First-principles data

- magnesium monoxide in #225, complex of Ti at the Mg position and a Mg vacancy defect, charge -2, spin 1, about C2v symmetry, nucleus: O with 4 Mg at 1.98 to 2.06 Å and 1 Ti at 2.09 Å, 2.09 Å from the atom with the most spin, mean of 2 alike: r2SCAN on HSE06 geometries (remark: in a test radical the isotropic part was over 25% off the all-electron value) a_iso(¹⁷O) 0.11 MHz, anisotropic ¹⁷O hyperfine coupling constant b (A∥ = a + 2b) -2.38 MHz
- baddeleyite-type hafnium(IV) oxide, complex of Ba at the Hf position and Zr at the Hf position, charge -1, spin 1/2, about C1 symmetry, nucleus: O with 2 Hf at 2.00 to 2.07 Å, 1 O at 2.04 Å and 1 Ba at 2.45 Å, 2.04 Å from the atom with the most spin: HSE06 (remark: this charge is never the stable one) a_iso(¹⁷O) -65.7 MHz, anisotropic ¹⁷O hyperfine coupling constant b (A∥ = a + 2b) -73.9 MHz, ¹⁷O NQCC -6.55 MHz, asymmetry parameter η 0.36, spin-up minus spin-down electron count in the atom's Voronoi cell 0.437 electrons, integrated s spin density inside the atomic PAW sphere 0.011 electrons